Computed values

| compound | symmetry | case | functional | calculated direct band gap [eV] |
|---|---|---|---|---|
| VRb3SeTe3 | #160 | on the lattice of Rb3NbSeTe3 | PBEsol | 0.710 |
| ScSbSe3 | - | ultrathin sheet | LDA | 1.353 |